Computed values

1. A15 Nb3Sn, substitutional palladium impurity at the niobium site, substitution level 1/24: r2SCAN+SOC (remark: doubtful: it includes the strain energy of another functional's geometry) substitution energy E_sub -0.6 eV
2. lisiguangite (CuPtBiS3), substitutional selenium impurity at the sulfur site (next to 1 Cu and 2 Pt), substitution level 1/24: HSE06 (remark: doubtful: the cell isn't fully relaxed) substitution energy E_sub 0.2 eV
3. KNbO3 (Pm), Rh substituting for Nb, 1 in 6: LDA (remark: doubtful: it includes the strain energy of another functional's geometry) substitution energy E_sub 8.0 eV
4. Sc5BiTe4 (C2/m), Se substituting for Te (site 1 of 2), 1 in 12: r2SCAN+SOC (remark: doubtful: it includes the strain energy of another functional's geometry) substitution energy E_sub -1.1 eV
5. MgV4O10 (No. 38), substitutional tungsten impurity at the vanadium site (9-fold site), substitution level 1/12: MS0 (remark: doubtful: it includes the strain energy of another functional's geometry) substitution energy E_sub 1.9 eV
6. ZrGaSe (No. 129), substitutional sulfur impurity at the selenium site, substitution level 1/8: PBEsol substitution energy E_sub -0.4 eV
7. Hf3TiSe8 (No. 164), substitutional phosphorus impurity at the selenium site (site 3 of 4), substitution level 1/24: rVV10 substitution energy E_sub 1.4 eV
8. LaCu4Ga6 (P-6m2), Si substituting for Ga (12-fold site), 1 in 18: r2SCAN+SOC (remark: doubtful: it includes the strain energy of another functional's geometry) substitution energy E_sub 0.6 eV
9. P2WO8 (No. 2), substitutional hydrogen impurity at the oxygen site (site 4 of 6), substitution level 1/32: r2SCAN (remark: doubtful: it includes the strain energy of another functional's geometry) substitution energy E_sub 5.2 eV
10. LaCu4In (No. 216), substitutional barium impurity at the lanthanum site, substitution level 1/4: PET-OMat-S+D3(BJ) (machine-learned potential) substitution energy E_sub 1.5 eV
11. CaAlB3O7 (Cmme), Zn substituting for Al, 1 in 4: PBEsol substitution energy E_sub 5.9 eV
12. Ba2Ag4Bi3Sb (C222), Mn substituting for Bi (5-fold site), 1 in 9: PET-OMat-S (machine-learned potential) substitution energy E_sub 2.0 eV